DFT results

According to harmonic transition-state theory on rev-vdW-DF2, the bond-breaking step CH3NH* → CH3* + NH* on η2-CuAl(001) (b < c < a) terminated in Al/Cu (remark: this method missed its lab check on barriers) has a log10 of the rate constant of the forward reaction in s⁻¹ at 200 °C of -8.5, a log10 of the rate constant of the forward reaction in s⁻¹ at 300 °C of -4.5, a log10 of the rate constant of the forward reaction in s⁻¹ at 400 °C of -1.7 and a log10 of the reverse rate coefficient in s⁻¹ per surface site at 300 °C, for unit coverages of the reacting species of -7.1.
At the r²SCAN+rVV10//rev-vdW-DF2 level, CH3CH(CH3)OH adsorbed on Mo(110) already carrying 10.7 CO adsorbates per square nanometre (slab cell with a surface area of 1.12 nm²) (remark: the same calculation in rev-vdW-DF2 missed its lab check on clean surfaces; it binds differently on the clean surface) shows an adsorption energy relative to that on the clean surface (positive = destabilized) of 0.93 eV.
According to DFT (r2SCAN), a Ga atom (bonded to 5 O; 3.45 Å from the defect) at an O vacancy (charge +2; the missing O was bonded to 3 Ga; nearest metals Ga at 2.1 Å, Ga at 2.5 Å, Ga at 2.8 Å, Ga at 3.1 Å and Ga at 3.2 Å) in amorphous indium-gallium oxide (1:5 In:Ga) (remark: not checked against measurements; a learned potential made the glass; without the cell's charged background, about 0.2 eV higher per unit of positive charge; with the core hole its sign may differ) has an initial-state contribution to the Ga 1s binding energy shift from the average over Ga atoms in the defect-free film of 0.21 eV and an initial-state Ga 1s core-level binding energy shift relative to the same atom in the defect-free structure of 0.07 eV.
At the optB88-vdW//rev-vdW-DF2 level, the surface reaction Ru(dmbd)(CO)3* -> Ru(CH3C(CH)C(CH2)CH3)(CO)3* + H* over the (10-15) facet of Ru precovered with 5.9 CO per nm² (1.69 nm² cell, dmbd: 2,3-dimethylbutadiene) (remark: the same calculation in rev-vdW-DF2 missed its lab check on clean surfaces' barriers) shows a forward barrier E_a,fwd, referenced to the adsorbed reactant of 0.74 eV.
According to DFT (r2SCAN), the point defect S_{i} in ZnO (in the lowest-energy configuration along its migration path) (remark: a rival form or path lies close; not checked against measurements) has a relaxation volume in charge state 0 of 17.5 Å³.
At the RPBE//rev-vdW-DF2 level, the reaction Co(CO)4* → Co(CO)3* + CO* on Si-terminated CoSi2(111) precovered with 3.6 CO per nm² (1.12 nm² cell) (remark: the barrier may be far too high, as the top wasn't joined to the reactant; no saddle, as the path falls straight to the products) shows a maximum energy along the proposed reaction path, relative to the adsorbed reactant of 0.66 eV and an energy of the highest point on the proposed path relative to the gas-phase reactant of 0.44 eV.
According to DFT (r2SCAN), IrAl3 [P63/mmc] (Na3As-type structure, in tension along [0001], other stresses relaxed) has a true stress at 15% elongation of 26.7 GPa and a true stress at 17.5% elongation of 25.8 GPa.
At the PBEsol ΔSCF on r²SCAN+rVV10 geometries level, a C atom (bonded to 3 H and O) of intact adsorbed SiMe3(OMe) on hydroxylated monoclinic ZrO2(-111), with 4.5 bridging OH per nm² (coverage 0.75 per nm²) (remark: not checked against measurements; a bond of the surface opens) shows a C 1s XPS binding-energy shift relative to C bonded to 3 H and O in gas-phase trimethylmethoxysilane of -1.00 eV.